Computed values

Sc2Cd2O (space group P-3m1); r2SCAN+rVV10; total magnetic moment per atom 0.00 μB/atom
YBO$_{3}$ (space group R$\bar{3}$c); a fit to the RPA's screening (on r2SCAN's bands); screening parameter μ 1.44 Å⁻¹
Na$_{2}$BaBi$_{2}$ (space group R$\bar{3}$m); HSE06+D3; density 6.21 g cm⁻³; energy relative to competing phases 59 meV/atom
Ba$_{9}$Mn$_{7}$O$_{20}$ (space group C2/c); r2SCAN; V/N 15.0 Å³ per atom
(OF$_{2}$)(PF$_{5}$) (space group C2/m); the Bethe-Salpeter equation for an X-ray absorption spectrum (on r2SCAN's bands); BSE-calculated cross-section σ at the first peak of the oxygen K-edge NEXAFS spectrum 9.66 Mb
Bi$_{2}$MgO$_{4}$ (space group P4$_{2}$/mbc); r2SCAN+rVV10; V/N 15.8 Å³ per atom
NiAlO$_{2}$ (space group R$\bar{3}$m), temperature: 300; Boltzmann equation in PET-OMat, on a structure that the potential relaxed and DFT didn't; relative weight of the Wigner coherence term in κ$_{lat}$ at 300 K (BTE with an ML interatomic potential) 0.61 %; relative contribution of four-phonon processes to the scattering of heat-carrying modes at 300 K, from the Boltzmann transport equation with a machine-learned potential 18.5 %; mean free path above which phonons carry half of the heat at 300 K (Boltzmann transport, machine-learned potential) 25.9 nm; 300 K lattice thermal conductivity (LTC) along a from the Peierls–Boltzmann equation using a machine-learned potential 27.96 W/m·K; bb component of the lattice thermal conductivity tensor at 300 K (BTE with MLIP force constants) 27.96 W/m·K; phonon thermal conductivity along the c axis at 300 K from the BTE with an ML potential 38.35 W/m·K
Hf$_{3}$V$_{4}$O$_{16}$ (space group P$\bar{4}$m2), NSP calculation; r2SCAN+U; enthalpy of formation -2.88 eV/atom
CO2 (space group Pa-3); r2SCAN+rVV10; calculated band gap 7.51 eV
AuCu3-type YSn$_{3}$ (space group Pm$\bar{3}$m), spin-orbit: if heavy; Eliashberg theory (on r2SCAN's linear response, with PBEsol's spin-orbit correction); superconducting critical temperature T$_{c}$ from the isotropic Eliashberg equations 8.5 K; r2SCAN superconducting critical temperature from the anisotropic Eliashberg equations with any spin–orbit coupling (SOC) correction applied 8.5 K; EPC constant λ 1.42; logarithmic moment ω$_{log}$ of the Eliashberg spectral function at the r2SCAN level, after any spin-orbit correction 7.2 meV; γ (r2SCAN, with SOC correction if any) 13.68 mJ/(mol K²); intrinsic London penetration depth from r²SCAN, with any correction for spin-orbit coupling 43 nm
BaVO$_{3}$ (space group P6$_{3}$/mmc); r2SCAN; enthalpy of formation -2.98 eV/atom
ZnGeTeO$_{6}$ (space group P4$_{2}$nm); DD-r2SCANH with spin-orbit coupling; DD-r2SCANH minimum direct gap minus fundamental gap 0.00 eV